With r2SCAN meta-GGA, we obtain for LuScZnIn (I4/mmm, No. 139) ((110) biaxial strain, ε = -1.5%) (remark: without LO-TO splitting) an ω_max(Γ) of 213 cm^-1.
Calculations on Nb4VN5 (Amm2) with DFT (PBEsol) (remark: without LO-TO splitting) yield an ω_max(Γ) of 588 cm^-1.